PW91 run on tetragonal lead titanate [P4mm, no. 99] finished: calculated band gap = 1.97 eV
DFT (PBEsol) run on MgNi2O3 [P-3m1], -3% biaxial strain in the (0001) plane (remark: doubtful) finished: calculated band gap = 0.22 eV
DFT (r2SCAN) run on ZrIr4In [F-43m] finished: calculated band gap = 0.00 eV
GW (G0W0 from PBE) run on GaAlN2 [P3m1] finished: calculated band gap = 4.16 eV
PBEsol+D3(BJ) run on cadmium mercury sulfide CdHg2S3 [Cm, no. 8], -3% (100) biaxial strain (remark: doubtful: so small a gap may close between the k-points) finished: calculated band gap = 0.08 eV
r2SCANh run on ordered Zr0.25Ti0.75O2 [C2/m, no. 12] finished: calculated band gap = 3.21 eV
HSE06@PBE run on barium zirconium tin oxide Ba3ZrSn2O9 [Pmmm, no. 47], constrained to the Pb3ZrSn2O9 lattice finished: calculated band gap = 3.51 eV
hybrid DFT (HSE06) run on ZnSnO2 [Imma] finished: calculated band gap = 2.11 eV